Computed values

Sc2Al in P63/mmc
functional: optB88-vdW
density of states within about 0.2 eV of the Fermi energy: 1.362 states/eV per atom